First-principles data

At the M08-HX level, titanium tin oxide (TiSnO4) in I-4m2 (+1.5% biaxial strain in the (001) plane) shows a calculated smallest valence-to-conduction band gap at the same k-point of 7.654 eV.